* FeCl2 (iron dichloride), isolated sheet, parallel-stacked bilayer, Cl on top of Fe: HSEsol (remark: doubtful: the run may have ended in a false, metastable or unconverged electronic or spin state) calculated band gap Eg 0.0 eV
* Ba2La2Cu2Se3S3 (Pm), periodic 1/1 multilayer: DFT-PBEsol hole effective mass (harmonic mean over directions) 1.339 m_e